Calculated properties

Q: What does HSE give for K2TcBr6 (Fm-3m)?
A: The calculated band gap Eg is 2.50 eV.

Task: estimate the r2SCAN+rVV10 result for tetragonal ZnIn2SnAs4 (I-42m, No. 121).
Answer: rate of change of the band gap with pressure 77.0 meV/GPa, calculated hydrostatic deformation potential of the gap (dE_g/dlnV) -4.79 eV, calculated logarithmic volume derivative of the minimum direct bandgap -4.79 eV and bulk modulus −V(∂P/∂V) 62.2 GPa

Q: What does r²SCAN give for Tl3AgMn2Se6 (C2/m)?
A: The Drude plasma energy ħΩ_p is 2.92 eV, the Fermi velocity vF (rms) is 4.23 ×10⁵ m/s, the ρλ is 26.5 ×10⁻¹⁶ Ω m², the smallest principal plasma frequency is 2.55 eV, the ħω_p (max) is 3.41 eV and the ρλ along the most favorable axis is 20.3 ×10⁻¹⁶ Ω m².

Task: estimate the HSE result for cubic ordered RbHg0.5Zn0.5F3 (Fm-3m, No. 225).
Answer: calculated band gap Eg 3.75 eV

Q: What does r²SCAN give for orthorhombic VW2MnB4 (Pmm2, No. 25)?
A: The magnetization M is 0.34 Bohr magnetons per atom.

Q: What does r²SCAN give for monoclinic Ba8Ag2P (C2/m, No. 12)?
A: The Drude plasma energy ħΩ_p is 1.09 eV, the Fermi velocity vF (rms) is 1.76 ×10⁵ m/s, the ρλ is 80.8 ×10⁻¹⁶ Ω m², the smallest principal plasma frequency is 0.83 eV, the ħω_p (max) is 1.46 eV and the ρλ along the most favorable axis is 46.9 ×10⁻¹⁶ Ω m².

Task: estimate the r²SCAN result for monoclinic Sc4ZnGa (P21/m, No. 11).
Answer: ΔEf -0.41 eV per atom

Task: estimate the r²SCAN result for rhombohedral BaMg2AgAu4 (R-3m, No. 166).
Answer: ε″ (interband, 3 eV) 5.6 and ε″ (interband, 5 eV) 3.4

Task: estimate the r2SCAN+rVV10 result for LaHfSe3 (C2/m).
Answer: V/N 25.7 Å3/atom

Task: estimate the r2SCAN+U shifted to the HSE06 gap result for monoclinic SrLaNiTaO6 (Cm, No. 8).
Answer: refractive index n in the crystallographic c direction at λ = 589 nm 2.13, refractive index along the b axis at 589 nm 2.15 and refractive index at 589 nm normal to the bc plane 2.18

Task: estimate the r²SCAN result for Y3AgCd3Ga2 (P-62m).
Answer: mean atoms-in-molecules (AIM) basin volume for Y 17.2 Å3, mean atoms-in-molecules (AIM) basin volume for Ag 23.5 Å3, mean atoms-in-molecules (AIM) basin volume for Cd 24.0 Å3 and mean atoms-in-molecules (AIM) basin volume for Ga 26.8 Å3

Q: What does r²SCAN give for orthorhombic RbSc3F10 (Pmma, No. 51)?
A: The electron effective mass m* is 2.90 m0.

Task: estimate the r2SCAN+rVV10 result for monoclinic Cs3Nb2AsSe11 (Cc, No. 9).
Answer: energy above hull (E_hull) 0.0 meV atom⁻¹, atomization energy per atom 3.76 eV per atom and density ρ 4.78 g/cm^3

Q: What does r²SCAN give for monoclinic Ca2In2Ga (C2/m, No. 12)?
A: The unscreened intraband plasma energy is 3.13 eV, the minimum principal-axis bare plasma energy ħω_p,min is 2.05 eV, the lowest volume plasmon energy Ep is 11.70 eV, the total solar absorptance of an opaque surface is 43 %, the T_vis of a 10 nm film is 19 % and the bandwidth of hyperbolic dispersion is 0.06 eV.

Task: estimate the r²SCAN result for Nb6CrGa (Pm-3) (remark: metallic, and in good metals electrons carry most of the heat).
Answer: B/G 1.98, longitudinal acoustic velocity 5.85 km/s, speed of sound (transverse waves) 3.21 km/s, mean acoustic wave velocity 3.58 km/s, Debye temp. 413 K and minimum lattice thermal conductivity 1.0 W/m·K

Q: What does r²SCAN give for LaCuS2 (P21/c)?
A: The mh* (30° from c*) is 0.31 m0, the hole eff. mass (30° from a) is 1.1 m0 and the effective mass of holes in the b direction is 2.1 m0.